clean ZrN(100) surface, ordered monolayer of the amine C6H7N (R-NH2 → RNH2*, R = phenyl), Γ = 3.82 molecules nm⁻², 2/cell; optB88-vdW on rev-vdW-DF2 geometries (remark: not checked against measurements; noisy by about 0.05 eV); work function of the uncoated surface 2.71 eV